- cyclo[CH(SiCl3)CHCHCHCH]* → Cp* + SiCl3* on Ni-terminated δ-Ni2Si(100) (* = adsorbed, axes b < a < c): rev-vdW-DF2 stretched Si-C bond length in the TS geometry (bond breaking) 2.48 Å, magnitude of the TS imaginary frequency with the slab atoms held fixed 157 cm-1, net Bader charge of the adsorbate at the transition state -0.60 e, ZPE correction to Ea,fwd -0.13 eV
- decomposition of adsorbed cyclo[CH(SiCl3)CHCHCHCH] to surface-bound cyclopentadienyl and SiCl3 on the silicon-terminated (10-11) face of hexagonal MoSi2: rev-vdW-DF2 stretched Si-C bond length in the TS geometry (bond breaking) 2.80 Å, magnitude of the TS imaginary frequency with the slab atoms held fixed 110 cm-1, net Bader charge of the adsorbate at the transition state -1.34 e, ZPE correction to Ea,fwd -0.07 eV
- SiF(CH3)3* → SiF(CH3)2* + CH3* on Ir(111): rev-vdW-DF2 stretched Si-C bond length in the TS geometry (bond breaking) 2.81 Å, magnitude of the TS imaginary frequency with the slab atoms held fixed 52 cm-1, net Bader charge of the adsorbate at the transition state 0.25 e, ZPE correction to Ea,fwd -0.03 eV